Within r2SCAN, an O atom (bonded to 2 Ga and 2 Zn; to 2 Ga and 1 Zn without the defect; 2.59 Å from the defect) at an O vacancy (charge 0; the missing O was bonded to 2 Ga and 1 Zn; nearest metals Ga at 1.4 Å, Ga at 1.6 Å, Zn at 2.4 Å, Ga at 3.1 Å and Ga at 3.3 Å) in amorphous gallium zinc oxide with an atomic Ga:Zn ratio of 2:1 (remark: not checked against measurements; a learned potential made the glass; with the core hole its sign may differ) is found to have an initial-state O 1s core-level binding energy shift relative to the O average in the defect-free film of 0.73 eV and an O 1s binding energy shift without final-state effects, relative to the same atom in the absence of the defect of 0.31 eV.
Within r2SCAN, an O atom (bonded to 1 In, 2 Ga and 1 Zn; 2.87 Å from the defect) at interstitial H (charge -1; as a hydroxyl; nearest metals Zn at 2.3 Å, Ga at 2.6 Å, In at 2.7 Å, In at 2.7 Å and In at 2.8 Å) in amorphous In-Ga-Zn-O (In:Ga:Zn = 1:2:1) (remark: not checked against measurements; a learned potential made the glass; metals trap two of the electrons, and in HSE06 such forms are almost never as stable as charge +1; includes a lasting rearrangement of the glass; without the cell's charged background, about 0.2 eV higher per unit of positive charge; with the core hole its sign may differ) is found to have an initial-state O 1s core-level binding energy shift relative to the O average in the defect-free film of 0.71 eV and an O 1s binding energy shift without final-state effects, relative to the same atom in the absence of the defect of 0.09 eV.
An O atom (bonded to 1 In, 1 Ga and 2 Zn; 3.20 Å from the defect) at interstitial H (charge -1; as H on metal; nearest metals Zn at 1.6 Å, In at 2.2 Å, Zn at 2.6 Å, Ga at 2.7 Å and Ga at 3.1 Å) in amorphous In-Ga-Zn-O (In:Ga:Zn = 1:3:6) was studied in r2SCAN (remark: not checked against measurements; a learned potential made the glass; usually not the lowest form at this charge; includes a lasting rearrangement of the glass; without the cell's charged background, about 0.2 eV higher per unit of positive charge; with the core hole its sign may differ), where its initial-state O 1s core-level binding energy shift relative to the O average in the defect-free film equals 0.21 eV and its O 1s binding energy shift without final-state effects, relative to the same atom in the absence of the defect equals 0.00 eV.
An O atom (bonded to 2 In, 1 Ga and 1 Zn; to 2 In and 1 Zn without the defect; 2.53 Å from the defect) at interstitial H (charge -1; as H on metal; nearest metals Zn at 1.6 Å, In at 1.9 Å, Ga at 2.8 Å, In at 2.9 Å and Ga at 3.0 Å) in amorphous In-Ga-Zn-O (In:Ga:Zn = 4:1:1) was studied in r2SCAN (remark: not checked against measurements; a learned potential made the glass; usually not the lowest form at this charge; includes a lasting rearrangement of the glass; without the cell's charged background, about 0.2 eV higher per unit of positive charge; with the core hole its sign may differ), where its initial-state O 1s core-level binding energy shift relative to the O average in the defect-free film equals 0.05 eV and its O 1s binding energy shift without final-state effects, relative to the same atom in the absence of the defect equals 0.27 eV.
An O atom (bonded to 2 In and 1 Ga; 3.06 Å from the defect) at an O vacancy holding one H (charge -1; as H on metal; the missing O was bonded to 2 In and 2 Zn; nearest metals In at 2.2 Å, In at 2.3 Å, Zn at 2.4 Å, Ga at 2.9 Å and Zn at 3.0 Å) in amorphous In-Ga-Zn-O (In:Ga:Zn = 2:1:3) was studied in r2SCAN (remark: not checked against measurements; a learned potential made the glass; it may ionize in a larger cell; metals trap two of the electrons, and in HSE06 such forms are almost never as stable as charge +1; without the cell's charged background, about 0.2 eV higher per unit of positive charge; with the core hole its sign may differ), where its initial-state O 1s core-level binding energy shift relative to the O average in the defect-free film equals -0.26 eV and its O 1s binding energy shift without final-state effects, relative to the same atom in the absence of the defect equals -0.06 eV.
Within r2SCAN, an O atom (bonded to 4 In; 2.91 Å from the defect) at an O vacancy with one H 2.1 Å away (charge -1; as H on metal; the missing O was bonded to 3 In; the metals nearest to the vacant site are In at 1.6 Å, In at 1.8 Å, In at 2.1 Å, In at 3.6 Å and In at 3.8 Å) in amorphous In2O3 (remark: not checked against measurements; a learned potential made the glass; it may ionize in a larger cell; metals trap two of the electrons, and in HSE06 such forms are almost never as stable as charge +1; without the cell's charged background, about 0.2 eV higher per unit of positive charge; with the core hole its sign may differ) is found to have an initial-state O 1s core-level binding energy shift relative to the O average in the defect-free film of 0.10 eV and an O 1s binding energy shift without final-state effects, relative to the same atom in the absence of the defect of 0.03 eV.
Within r2SCAN, an O atom (bonded to 1 In and 2 Ga; 3.34 Å from the defect) at an O vacancy (charge +2; the missing O was bonded to 2 Ga and 1 Zn; nearest metals Zn at 2.2 Å, In at 2.5 Å, Ga at 2.7 Å, Ga at 3.0 Å and Zn at 3.2 Å) in amorphous In-Ga-Zn oxide (In:Ga:Zn = 2:3:1) (remark: not checked against measurements; a learned potential made the glass; without the cell's charged background, about 0.2 eV higher per unit of positive charge; with the core hole its sign may differ) is found to have an initial-state O 1s core-level binding energy shift relative to the O average in the defect-free film of -0.08 eV and an O 1s binding energy shift without final-state effects, relative to the same atom in the absence of the defect of 0.14 eV.
Within r2SCAN, an O atom (bonded to 1 In and 3 Zn; 2.99 Å from the defect) at an O vacancy with one H 2.9 Å away (charge -1; as H on metal; the missing O was bonded to 2 Ga and 1 Zn; the metals nearest to the vacant site are In at 2.1 Å, In at 2.1 Å, Zn at 2.2 Å, Zn at 3.3 Å and Ga at 3.4 Å) in amorphous In-Ga-Zn-O (In:Ga:Zn = 2:1:2) (remark: not checked against measurements; a learned potential made the glass; it may ionize in a larger cell; metals trap two of the electrons, and in HSE06 such forms are almost never as stable as charge +1; includes a lasting rearrangement of the glass; without the cell's charged background, about 0.2 eV higher per unit of positive charge; with the core hole its sign may differ) is found to have an initial-state O 1s core-level binding energy shift relative to the O average in the defect-free film of 0.04 eV and an O 1s binding energy shift without final-state effects, relative to the same atom in the absence of the defect of 0.31 eV.
Within r2SCAN, an O atom (bonded to 3 In; 3.54 Å from the defect) at an O vacancy (charge +2; the missing O was bonded to 1 In and 2 Ga; nearest metals Ga at 1.8 Å, In at 2.1 Å, Ga at 2.6 Å, Ga at 3.2 Å and In at 3.3 Å) in amorphous In-Ga oxide (In:Ga = 1:2) (remark: not checked against measurements; a learned potential made the glass; includes a lasting rearrangement of the glass; without the cell's charged background, about 0.2 eV higher per unit of positive charge; with the core hole its sign may differ) is found to have an initial-state O 1s core-level binding energy shift relative to the O average in the defect-free film of -0.45 eV and an O 1s binding energy shift without final-state effects, relative to the same atom in the absence of the defect of 0.07 eV.
Within r2SCAN, an O atom (bonded to 2 In and 2 Zn; to 3 In and 2 Zn without the defect; 3.39 Å from the defect) at an O vacancy with two H 4.1 and 4.2 Å away (charge 0; as two H on metals; the missing O was bonded to 4 In; the metals nearest to the vacant site are In at 2.3 Å, In at 2.6 Å, In at 2.6 Å, In at 2.8 Å and Zn at 3.0 Å) in amorphous indium zinc oxide with an atomic In:Zn ratio of 1:2 (remark: not checked against measurements; a learned potential made the glass; with the core hole its sign may differ) is found to have an initial-state O 1s core-level binding energy shift relative to the O average in the defect-free film of -0.07 eV and an O 1s binding energy shift without final-state effects, relative to the same atom in the absence of the defect of -0.33 eV.
Within r2SCAN, an O atom (bonded to 3 In and 1 Zn; 3.01 Å from the defect) at an O vacancy with one H 2.7 Å away (charge -1; as H on metal; the missing O was bonded to 4 In; the metals nearest to the vacant site are In at 1.9 Å, In at 2.3 Å, In at 2.6 Å, In at 2.7 Å and In at 2.8 Å) in amorphous In-Ga-Zn oxide (In:Ga:Zn = 3:1:1) (remark: not checked against measurements; a learned potential made the glass; it may ionize in a larger cell; metals trap two of the electrons, and in HSE06 such forms are almost never as stable as charge +1; without the cell's charged background, about 0.2 eV higher per unit of positive charge; with the core hole its sign may differ) is found to have an initial-state O 1s core-level binding energy shift relative to the O average in the defect-free film of 0.20 eV and an O 1s binding energy shift without final-state effects, relative to the same atom in the absence of the defect of 0.05 eV.
An O atom (bonded to 1 In, 1 Ga and 2 Zn; 2.75 Å from the defect) at an O vacancy holding one H (charge -1; as H on metal; the missing O was bonded to 1 In, 2 Ga and 1 Zn; nearest metals Ga at 1.8 Å, In at 1.9 Å, Ga at 2.3 Å, Zn at 2.3 Å and Ga at 3.5 Å) in amorphous In-Ga-Zn-O (In:Ga:Zn = 3:2:1) was studied in r2SCAN (remark: not checked against measurements; a learned potential made the glass; metals trap two of the electrons, and in HSE06 such forms are almost never as stable as charge +1; without the cell's charged background, about 0.2 eV higher per unit of positive charge; with the core hole its sign may differ), where its initial-state O 1s core-level binding energy shift relative to the O average in the defect-free film equals 0.39 eV and its O 1s binding energy shift without final-state effects, relative to the same atom in the absence of the defect equals -0.17 eV.
An O vacancy holding two H (charge +2) in amorphous Ga-Zn oxide (Ga:Zn = 1:1) was studied in r2SCAN (remark: not checked against measurements; a learned potential made the glass; without the cell's charged background, about 0.2 eV higher per unit of positive charge; with the core hole its sign may differ; some sites include a lasting rearrangement of the glass), where its ΔBE(O 1s) (initial state, with defect minus without for the same atoms, mean over non-OH O at r ≤ 4 Å from the defect, 8-site average) equals 0.19 eV, its ΔBE(O 1s) (initial state, with defect minus without for the same atoms, mean over non-OH O at r ≤ 4 Å from the defect, min over 8 sites) equals 0.06 eV and its initial-state O 1s binding energy shift (averaged over non-hydroxyl O within 4 Å of the defect, relative to the same atoms in the defect-free structure, maximum of 8 sites) equals 0.31 eV.
An O atom (bonded to 2 In and 1 Ga; to 3 In and 1 Ga without the defect; 2.91 Å from the defect) at an O vacancy with one H 2.6 Å away (charge -1; as H on metal; the missing O was bonded to 2 In and 1 Zn; the metals nearest to the vacant site are In at 1.5 Å, In at 1.9 Å, Zn at 3.3 Å, Zn at 3.4 Å and Zn at 3.5 Å) in low-density amorphous InGaZnO4 (5.53 g/cm³) was studied in r2SCAN (remark: not checked against measurements; a learned potential made the glass; the structure isn't a minimum in HSE06; metals trap two of the electrons, and in HSE06 such forms are almost never as stable as charge +1; without the cell's charged background, about 0.2 eV higher per unit of positive charge; with the core hole its sign may differ), where its initial-state O 1s core-level binding energy shift relative to the O average in the defect-free film equals -0.22 eV and its O 1s binding energy shift without final-state effects, relative to the same atom in the absence of the defect equals -0.45 eV.
Within r2SCAN, an O atom (bonded to 3 Ga; 2.20 Å from the defect) at interstitial H (charge +1; as a hydroxyl; nearest metals Ga at 2.3 Å, Ga at 2.8 Å, Ga at 2.9 Å, Zn at 2.9 Å and Ga at 3.1 Å) in amorphous Ga-Zn oxide (Ga:Zn = 5:1) (remark: not checked against measurements; a learned potential made the glass; without the cell's charged background, about 0.2 eV higher per unit of positive charge; with the core hole its sign may differ) is found to have an initial-state O 1s core-level binding energy shift relative to the O average in the defect-free film of 0.21 eV and an O 1s binding energy shift without final-state effects, relative to the same atom in the absence of the defect of 0.05 eV.
Within r2SCAN, an O atom (bonded to 3 In and 1 Zn; 2.36 Å from the defect) at an O vacancy (charge +2; the missing O was bonded to 2 In and 1 Zn; nearest metals In at 2.4 Å, In at 2.4 Å, Zn at 2.7 Å, Zn at 3.0 Å and Zn at 3.4 Å) in amorphous indium zinc oxide with an atomic In:Zn ratio of 1:3 (remark: not checked against measurements; a learned potential made the glass; without the cell's charged background, about 0.2 eV higher per unit of positive charge; with the core hole its sign may differ) is found to have an initial-state O 1s core-level binding energy shift relative to the O average in the defect-free film of -0.10 eV and an O 1s binding energy shift without final-state effects, relative to the same atom in the absence of the defect of 0.26 eV.